DFT results

Calculations on Ba2MgIr4Ge4 [Cmcm, orthorhombic] (crystal structure from r2SCAN, cell edges b, a, c in order of increasing length) with DFT-r2SCAN yield a ballistic conductance per area (across the (001) plane) of 0.273 ×10¹⁵ S/m², a ballistic conductance per area (across the (100) plane) of 0.262 ×10¹⁵ S/m², a ballistic conductance per area (across the (010) plane) of 0.0824 ×10¹⁵ S/m², a ballistic conductance per area (across the (110) plane) of 0.157 ×10¹⁵ S/m², a ballistic conductance per area (across the (101) plane) of 0.271 ×10¹⁵ S/m² and a ballistic conductance per area (across the (011) plane) of 0.161 ×10¹⁵ S/m².

With PBEsol ΔSCF on r2SCAN+rVV10 geometries, we obtain for an O atom (bonded to C and Ti) of intact adsorbed Ti(OMe)4 on bare (110) face of RuAl (1.00 nm⁻² coverage) (remark: not checked against measurements) a core-level O 1s binding-energy shift (relative to O bonded to C and Ti in gaseous Ti(OMe)4, after adding the adsorbate-free surface's work function) of -1.14 eV.